Computed values

r²SCAN predicts that CuAsSe (space group P-3m1) has a 11 component of the elastic stiffness tensor in Voigt notation of 96.8 GPa, a 12 component of the elastic stiffness tensor in Voigt notation of 69.8 GPa, a 13 component of the elastic stiffness tensor in Voigt notation of 42.6 GPa, a 33 component of the elastic stiffness tensor in Voigt notation of 137 GPa, a 44 component of the elastic stiffness tensor in Voigt notation of 26.1 GPa and a 14 component of the elastic stiffness tensor in Voigt notation of -8.4 GPa. r²SCAN gives Fe$_{2}$WGa (space group Fm$\bar{3}$m, #225) a total magnetic moment per atom of 0.00 μB per atom. r²SCAN gives Ni$_{5}$InSe (space group P4/mmm, #123) a ρ × λ (worst axis) of 17.0 ×10⁻¹⁶ Ω m². r²SCAN predicts that Cs$_{2}$Mg$_{3}$F$_{8}$ (space group C2/m, #12) has a mean Bader charge on cesium atoms of 0.92 e, a mean Bader charge on magnesium atoms of 1.79 e and a mean Bader charge on fluorine atoms of -0.90 e.